compound & space group & case & functional & remark & result \\
\hline
4H-SiC & No. 186 & carbon divacancy (V_C–V_C), 4H polytype, charge +1, spin 1/2, on the hexagonal site of C and the quasi-cubic site of C, about Cs symmetry, nucleus: C with 4 Si at 1.88 to 1.89 Å, 4.69 Å from the atom with the most spin, mean of 2 alike & HSE06 & - & isotropic ¹³C hyperfine coupling constant 6.40 MHz; anisotropic ¹³C HFC A_aniso (A∥ = A_iso + 2A_aniso) 1.15 MHz; Voronoi atomic spin population ρ 0.011 electrons; PAW-sphere s spin population of the atom 0.001 electrons; integrated p spin density inside the atomic PAW sphere 0.006 electrons \\
cubic diamond (C) & - & substitutional chlorine dopant (Cl_C), charge +1, spin 1, about C2v symmetry, nucleus: C with 4 C at 1.53 to 1.56 Å, 2.55 Å from the atom with the most spin, mean of 2 alike & r2SCAN on HSE06 geometries & in a test radical the isotropic part was over 25% off the all-electron value & isotropic ¹³C hyperfine coupling constant 8.42 MHz; anisotropic ¹³C HFC A_aniso (A∥ = A_iso + 2A_aniso) -0.47 MHz \\